Computed values

DSH gives orthorhombic Cl in Cmce (uniaxial strain ε = +0.75% along [100]) (remark: doubtful: the step to a band edge, which was taken from another method's bands, may not hold here) a calculated E_g of 6.54 eV.
HSE06 hybrid DFT gives InAl5As5Sb in Cm a calculated E_g of 1.68 eV.
rev-vdW-DF2 gives CO2 phase III (4 GPa) a calculated E_g of 6.36 eV.
GGA-PBEsol gives cubic NaSrPbNbO6 in F-43m a calculated E_g of 1.76 eV.